Simulation summary

When a Ga atom (bonded to 4 O; 3.41 Å from the defect) at an O vacancy holding one H (charge +1; as H on metal; the missing O was bonded to 1 In, 1 Ga and 1 Zn; nearest metals Ga at 2.0 Å, In at 2.1 Å, Zn at 2.7 Å, In at 3.1 Å and Ga at 3.4 Å) in InGaZnO4 (amorphous, quench rate = 270 K/ps) is calculated with DFT-r2SCAN (remark: not checked against measurements; a learned potential made the glass; without the cell's charged background, about 0.2 eV higher per unit of positive charge; with the core hole its sign may differ), the Ga 1s binding energy shift in the initial-state approximation, relative to the Ga mean in the pristine film is -0.07 eV and the defect-induced initial-state shift in the Ga 1s binding energy of the same atom is 0.07 eV.
We ran DFT-r2SCAN on a Ga atom (bonded to 5 O; 3.52 Å from the defect) at interstitial H (charge +1; as a hydroxyl; nearest metals Ga at 2.4 Å, Ga at 2.5 Å, In at 2.7 Å, Ga at 2.8 Å and Ga at 3.0 Å) in indium gallium oxide (amorphous, 1 In per 5 Ga) (remark: not checked against measurements; a learned potential made the glass; without the cell's charged background, about 0.2 eV higher per unit of positive charge; with the core hole its sign may differ) and found that its Ga 1s binding energy shift in the initial-state approximation, relative to the Ga mean in the pristine film is -0.27 eV and its defect-induced initial-state shift in the Ga 1s binding energy of the same atom is -0.02 eV.
When a Ga atom (bonded to 5 O; to 4 O without the defect; 3.97 Å from the defect) at an O vacancy (charge 0; the missing O was bonded to 3 Ga; nearest metals Ga at 1.4 Å, Ga at 1.5 Å, Ga at 2.3 Å, Ga at 3.2 Å and Ga at 3.6 Å) in a-Ga2O3 is calculated with DFT-r2SCAN (remark: not checked against measurements; a learned potential made the glass; with the core hole its sign may differ), the Ga 1s binding energy shift in the initial-state approximation, relative to the Ga mean in the pristine film is -0.67 eV and the defect-induced initial-state shift in the Ga 1s binding energy of the same atom is -0.29 eV.
When a Ga atom (bonded to 4 O; to 5 O without the defect; 2.12 Å from the defect) at an O vacancy (charge 0; the missing O was bonded to 1 In and 2 Ga; nearest metals Ga at 1.2 Å, In at 1.9 Å, Ga at 2.1 Å, Ga at 3.3 Å and Zn at 3.4 Å) in amorphous In-Ga-Zn oxide (In:Ga:Zn = 2:1:2) is calculated with DFT-r2SCAN (remark: not checked against measurements; a learned potential made the glass; it may ionize in a larger cell; with the core hole its sign may differ), the Ga 1s binding energy shift in the initial-state approximation, relative to the Ga mean in the pristine film is 0.05 eV and the defect-induced initial-state shift in the Ga 1s binding energy of the same atom is 0.39 eV.
We ran DFT-r2SCAN on a Ga atom (bonded to 4 O; 2.58 Å from the defect) at interstitial H (charge -1; as H on metal; nearest metals In at 1.8 Å, In at 2.2 Å, Ga at 2.6 Å, In at 2.8 Å and In at 3.4 Å) in In-Ga-Zn oxide (amorphous, 3:1:1 metal atomic ratio) (remark: not checked against measurements; a learned potential made the glass; usually not the lowest form at this charge; includes a lasting rearrangement of the glass; without the cell's charged background, about 0.2 eV higher per unit of positive charge; with the core hole its sign may differ) and found that its Ga 1s binding energy shift in the initial-state approximation, relative to the Ga mean in the pristine film is 0.08 eV and its defect-induced initial-state shift in the Ga 1s binding energy of the same atom is -0.24 eV.
When a Ga atom (bonded to 4 O; 2.37 Å from the defect) at interstitial H (charge -1; as a hydroxyl; nearest metals Ga at 2.4 Å, In at 2.7 Å, In at 2.8 Å, Zn at 3.0 Å and In at 3.0 Å) in In-Ga-Zn oxide (amorphous, 1:1:2 metal atomic ratio) is calculated with DFT-r2SCAN (remark: not checked against measurements; a learned potential made the glass; it may ionize in a larger cell; metals trap two of the electrons, and in HSE06 such forms are almost never as stable as charge +1; includes a lasting rearrangement of the glass; without the cell's charged background, about 0.2 eV higher per unit of positive charge; with the core hole its sign may differ), the Ga 1s binding energy shift in the initial-state approximation, relative to the Ga mean in the pristine film is 0.19 eV and the defect-induced initial-state shift in the Ga 1s binding energy of the same atom is 0.04 eV.
We ran DFT-r2SCAN on a Ga atom (bonded to 4 O; 3.67 Å from the defect) at an O vacancy holding one H (charge -1; as H on metal; the missing O was bonded to 1 In, 1 Ga and 1 Zn; nearest metals In at 2.2 Å, In at 2.6 Å, Ga at 3.3 Å, Zn at 3.6 Å and Ga at 3.8 Å) in amorphous In-Ga-Zn oxide (In:Ga:Zn = 2:1:1) (remark: not checked against measurements; a learned potential made the glass; it may ionize in a larger cell; metals trap two of the electrons, and in HSE06 such forms are almost never as stable as charge +1; includes a lasting rearrangement of the glass; without the cell's charged background, about 0.2 eV higher per unit of positive charge; with the core hole its sign may differ) and found that its Ga 1s binding energy shift in the initial-state approximation, relative to the Ga mean in the pristine film is -0.13 eV and its defect-induced initial-state shift in the Ga 1s binding energy of the same atom is -0.10 eV.
When a Ga atom (neighbours O at 1.85, 1.95, 2.05 and 2.07 Å; H at 1.55 Å; nearest metal Ga at 3.06 Å; 1.55 Å from the defect) at interstitial H (charge -1; as H on metal; nearest metals Ga at 1.5 Å, Zn at 2.6 Å, Ga at 3.0 Å, Ga at 3.0 Å and Ga at 3.1 Å) in In-Ga-Zn oxide (amorphous, 1:3:2 metal atomic ratio) is calculated with DFT-r2SCAN (remark: not checked against measurements; a learned potential made the glass; usually not the lowest form at this charge; without the cell's charged background, about 0.2 eV higher per unit of positive charge; with the core hole its sign may differ), the Ga 1s binding energy shift in the initial-state approximation, relative to the Ga mean in the pristine film is -0.18 eV and the defect-induced initial-state shift in the Ga 1s binding energy of the same atom is -0.76 eV.
We ran DFT-r2SCAN on a Ga atom (bonded to 5 O; 3.90 Å from the defect) at interstitial H (charge -1; as H on metal; nearest metals Ga at 1.5 Å, Ga at 1.8 Å, Ga at 3.0 Å, Ga at 3.1 Å and Ga at 3.2 Å) in gallium zinc oxide (amorphous, 5 Ga per 1 Zn) (remark: not checked against measurements; a learned potential made the glass; usually not the lowest form at this charge; without the cell's charged background, about 0.2 eV higher per unit of positive charge; with the core hole its sign may differ) and found that its Ga 1s binding energy shift in the initial-state approximation, relative to the Ga mean in the pristine film is -0.44 eV and its defect-induced initial-state shift in the Ga 1s binding energy of the same atom is -0.50 eV.
When a Ga atom (bonded to 5 O; 2.70 Å from the defect) at interstitial H (charge +1; as a hydroxyl; nearest metals Zn at 2.6 Å, Ga at 2.7 Å, Zn at 2.8 Å, Zn at 2.8 Å and In at 2.9 Å) in In-Ga-Zn oxide (amorphous, 5:1:6 metal atomic ratio) is calculated with DFT-r2SCAN (remark: not checked against measurements; a learned potential made the glass; without the cell's charged background, about 0.2 eV higher per unit of positive charge; with the core hole its sign may differ), the Ga 1s binding energy shift in the initial-state approximation, relative to the Ga mean in the pristine film is 0.52 eV and the defect-induced initial-state shift in the Ga 1s binding energy of the same atom is 0.40 eV.
When a Ga atom (bonded to 5 O; 3.67 Å from the defect) at interstitial H (charge +1; as a hydroxyl; nearest metals Ga at 2.5 Å, In at 2.5 Å, In at 2.5 Å, Zn at 2.7 Å and In at 3.3 Å) in amorphous In-Ga-Zn oxide (In:Ga:Zn = 4:1:1) is calculated with DFT-r2SCAN (remark: not checked against measurements; a learned potential made the glass; without the cell's charged background, about 0.2 eV higher per unit of positive charge; with the core hole its sign may differ), the Ga 1s binding energy shift in the initial-state approximation, relative to the Ga mean in the pristine film is -0.04 eV and the defect-induced initial-state shift in the Ga 1s binding energy of the same atom is 0.06 eV.
We ran DFT-r2SCAN on a Ga atom (bonded to 4 O; to 5 O without the defect; 2.32 Å from the defect) at an O vacancy holding one H (charge +1; as H on metal; the missing O was bonded to 3 Ga; nearest metals Ga at 1.8 Å, Ga at 2.0 Å, Ga at 2.3 Å, Zn at 3.2 Å and Ga at 3.3 Å) in amorphous Ga-Zn oxide (Ga:Zn = 2:1) (remark: not checked against measurements; a learned potential made the glass; without the cell's charged background, about 0.2 eV higher per unit of positive charge; with the core hole its sign may differ) and found that its Ga 1s binding energy shift in the initial-state approximation, relative to the Ga mean in the pristine film is 0.49 eV and its defect-induced initial-state shift in the Ga 1s binding energy of the same atom is 0.52 eV.
When a Ga atom (with a share of the trapped electrons; neighbours O at 1.93, 1.95 and 1.99 Å; nearest metal Zn at 2.51 Å; 1.77 Å from the defect) at an O vacancy holding one H (charge -1; as H on metal; the missing O was bonded to 1 In, 2 Ga and 1 Zn; nearest metals Zn at 1.5 Å, Ga at 1.8 Å, Ga at 2.1 Å, Zn at 2.6 Å and In at 3.6 Å) in amorphous In-Ga-Zn oxide (In:Ga:Zn = 2:3:1) is calculated with DFT-r2SCAN (remark: not checked against measurements; a learned potential made the glass; metals trap two of the electrons, and in HSE06 such forms are almost never as stable as charge +1; without the cell's charged background, about 0.2 eV higher per unit of positive charge; with the core hole its sign may differ), the Ga 1s binding energy shift in the initial-state approximation, relative to the Ga mean in the pristine film is -0.44 eV and the defect-induced initial-state shift in the Ga 1s binding energy of the same atom is -0.55 eV.
We ran DFT-r2SCAN on a Ga atom (bonded to 4 O; 3.79 Å from the defect) at an O vacancy (charge +2; the missing O was bonded to 3 In and 1 Ga; nearest metals In at 2.2 Å, Ga at 2.3 Å, In at 2.5 Å, In at 2.6 Å and Ga at 3.8 Å) in indium gallium oxide (amorphous, 1 In per 1 Ga) (remark: not checked against measurements; a learned potential made the glass; without the cell's charged background, about 0.2 eV higher per unit of positive charge; with the core hole its sign may differ) and found that its Ga 1s binding energy shift in the initial-state approximation, relative to the Ga mean in the pristine film is -0.09 eV and its defect-induced initial-state shift in the Ga 1s binding energy of the same atom is 0.10 eV.
We ran DFT-r2SCAN on a Ga atom (bonded to 4 O; 2.92 Å from the defect) at interstitial H (charge -1; as H on metal; nearest metals Ga at 1.5 Å, Zn at 1.7 Å, Ga at 2.9 Å, Ga at 3.3 Å and Ga at 3.4 Å) in amorphous In-Ga-Zn oxide (In:Ga:Zn = 1:4:1) (remark: not checked against measurements; a learned potential made the glass; usually not the lowest form at this charge; without the cell's charged background, about 0.2 eV higher per unit of positive charge; with the core hole its sign may differ) and found that its Ga 1s binding energy shift in the initial-state approximation, relative to the Ga mean in the pristine film is 0.18 eV and its defect-induced initial-state shift in the Ga 1s binding energy of the same atom is 0.01 eV.
When a Ga atom (with a share of the trapped electrons; neighbours O at 1.85, 1.89 and 1.92 Å; nearest metal In at 2.69 Å; 1.4 Å from the defect) at an O vacancy (charge 0; the missing O was bonded to 3 In and 1 Ga; nearest metals Ga at 1.4 Å, In at 1.8 Å, In at 2.3 Å, In at 2.9 Å and Ga at 3.7 Å) in amorphous In-Ga-Zn oxide (In:Ga:Zn = 3:2:1) is calculated with DFT-r2SCAN (remark: not checked against measurements; a learned potential made the glass; the structure isn't a minimum in HSE06; with the core hole its sign may differ), the Ga 1s binding energy shift in the initial-state approximation, relative to the Ga mean in the pristine film is 0.04 eV and the defect-induced initial-state shift in the Ga 1s binding energy of the same atom is 0.07 eV.
When a Ga atom (bonded to 4 O; 2.70 Å from the defect) at interstitial H (charge +1; as a hydroxyl; nearest metals In at 2.7 Å, Ga at 2.7 Å, In at 2.8 Å, In at 2.8 Å and Ga at 3.2 Å) in In-Ga-Zn oxide (amorphous, 4:2:3 metal atomic ratio) is calculated with DFT-r2SCAN (remark: not checked against measurements; a learned potential made the glass; without the cell's charged background, about 0.2 eV higher per unit of positive charge; with the core hole its sign may differ), the Ga 1s binding energy shift in the initial-state approximation, relative to the Ga mean in the pristine film is 0.10 eV and the defect-induced initial-state shift in the Ga 1s binding energy of the same atom is 0.10 eV.
We ran DFT-r2SCAN on a Ga atom (bonded to 4 O; 3.54 Å from the defect) at an O vacancy (charge 0; the missing O was bonded to 3 In and 1 Ga; nearest metals In at 1.9 Å, In at 2.2 Å, In at 2.5 Å, Ga at 3.1 Å and Ga at 3.5 Å) in indium gallium oxide (amorphous, 3 In per 1 Ga) (remark: not checked against measurements; a learned potential made the glass; it may ionize in a larger cell; includes a lasting rearrangement of the glass; with the core hole its sign may differ) and found that its Ga 1s binding energy shift in the initial-state approximation, relative to the Ga mean in the pristine film is -0.28 eV and its defect-induced initial-state shift in the Ga 1s binding energy of the same atom is -0.03 eV.
We ran DFT-r2SCAN on a Ga atom (bonded to 4 O; 3.55 Å from the defect) at an O vacancy holding one H (charge -1; as H on metal; the missing O was bonded to 3 In; nearest metals In at 1.5 Å, In at 2.2 Å, Ga at 2.5 Å, In at 2.7 Å and In at 3.5 Å) in In-Ga-Zn oxide (amorphous, 3:1:2 metal atomic ratio) (remark: not checked against measurements; a learned potential made the glass; it may ionize in a larger cell; metals trap two of the electrons, and in HSE06 such forms are almost never as stable as charge +1; includes a lasting rearrangement of the glass; without the cell's charged background, about 0.2 eV higher per unit of positive charge; with the core hole its sign may differ) and found that its Ga 1s binding energy shift in the initial-state approximation, relative to the Ga mean in the pristine film is 0.10 eV and its defect-induced initial-state shift in the Ga 1s binding energy of the same atom is 0.11 eV.
When a Ga atom (bonded to 4 O; 2.97 Å from the defect) at interstitial H (charge -1; as H on metal; nearest metals Zn at 1.6 Å, Zn at 1.7 Å, Zn at 2.9 Å, In at 2.9 Å and Ga at 3.0 Å) in amorphous In-Ga-Zn oxide (In:Ga:Zn = 5:1:3) is calculated with DFT-r2SCAN (remark: not checked against measurements; a learned potential made the glass; usually not the lowest form at this charge; without the cell's charged background, about 0.2 eV higher per unit of positive charge; with the core hole its sign may differ), the Ga 1s binding energy shift in the initial-state approximation, relative to the Ga mean in the pristine film is -0.44 eV and the defect-induced initial-state shift in the Ga 1s binding energy of the same atom is -0.29 eV.
We ran DFT-r2SCAN on a Ga atom (bonded to 4 O; 3.39 Å from the defect) at interstitial H (charge -1; as H on metal; nearest metals In at 1.7 Å, In at 3.1 Å, In at 3.2 Å, Ga at 3.4 Å and Ga at 3.5 Å) in In-Ga-Zn oxide (amorphous, 2:2:1 metal atomic ratio) (remark: not checked against measurements; a learned potential made the glass; usually not the lowest form at this charge; includes a lasting rearrangement of the glass; without the cell's charged background, about 0.2 eV higher per unit of positive charge; with the core hole its sign may differ) and found that its Ga 1s binding energy shift in the initial-state approximation, relative to the Ga mean in the pristine film is 0.52 eV and its defect-induced initial-state shift in the Ga 1s binding energy of the same atom is 0.21 eV.
When a Ga atom (bonded to 4 O; 3.75 Å from the defect) at interstitial H (charge -1; as a hydroxyl; nearest metals In at 2.4 Å, In at 2.7 Å, In at 2.7 Å, In at 2.8 Å and In at 3.0 Å) in indium gallium oxide (amorphous, 1 In per 2 Ga) is calculated with DFT-r2SCAN (remark: not checked against measurements; a learned potential made the glass; it may ionize in a larger cell; metals trap two of the electrons, and in HSE06 such forms are almost never as stable as charge +1; includes a lasting rearrangement of the glass; without the cell's charged background, about 0.2 eV higher per unit of positive charge; with the core hole its sign may differ), the Ga 1s binding energy shift in the initial-state approximation, relative to the Ga mean in the pristine film is -0.33 eV and the defect-induced initial-state shift in the Ga 1s binding energy of the same atom is -0.25 eV.
We ran DFT-r2SCAN on a Ga atom (bonded to 4 O; to 5 O without the defect; 2.22 Å from the defect) at an O vacancy (charge 0; the missing O was bonded to 2 In and 1 Ga; nearest metals In at 1.7 Å, In at 1.8 Å, Ga at 2.2 Å, In at 3.6 Å and Zn at 3.8 Å) in In-Ga-Zn oxide (amorphous, 10:1:1 metal atomic ratio) (remark: not checked against measurements; a learned potential made the glass; it may ionize in a larger cell; with the core hole its sign may differ) and found that its Ga 1s binding energy shift in the initial-state approximation, relative to the Ga mean in the pristine film is 0.09 eV and its defect-induced initial-state shift in the Ga 1s binding energy of the same atom is 0.22 eV.
We ran DFT-r2SCAN on a Ga atom (with a share of the trapped electrons; neighbours O at 1.88, 1.96 and 2.00 Å; nearest metal In at 2.77 Å; 4.32 Å from the defect) at an O vacancy holding one H (charge -1; as H on metal; the missing O was bonded to 1 In and 2 Zn; nearest metals Zn at 1.9 Å, Zn at 1.9 Å, In at 2.5 Å, Zn at 3.0 Å and Ga at 3.1 Å) in In-Ga-Zn oxide (amorphous, 1:1:4 metal atomic ratio) (remark: not checked against measurements; a learned potential made the glass; metals trap two of the electrons, and in HSE06 such forms are almost never as stable as charge +1; includes a lasting rearrangement of the glass; without the cell's charged background, about 0.2 eV higher per unit of positive charge; with the core hole its sign may differ) and found that its Ga 1s binding energy shift in the initial-state approximation, relative to the Ga mean in the pristine film is 0.68 eV and its defect-induced initial-state shift in the Ga 1s binding energy of the same atom is -0.09 eV.